First-principles data

- tetragonal Os-Al compound Os2Al3 (space group I4/mmm, no. 139), suspended 0.63 nm diameter [110]-oriented nanowire, 10 atoms per unit cell, composition Al6Os4: DFT (r2SCAN) proportion of bulk bonds up to 3.2 Å long missing from the unrelaxed as-cut structure 43 %, ratio of undercoordinated to total atoms Nuc/N_tot for the ideal bulk truncation 100 %